Calculated properties

r2SCAN+rVV10 run on a single Ru adatom on one layer of pseudomorphic Rh on Ir(111) (remark: the program warned about an electronic state; the added element's arrangement is assumed) finished: energy in the hcp hollow less that in the fcc hollow = -0.073 eV
r2SCAN+rVV10 run on individual copper adatom on a two-monolayer pseudomorphic aluminum film on Ru(0001) (remark: the added element's arrangement is assumed) finished: energy in the hcp hollow less that in the fcc hollow = -0.007 eV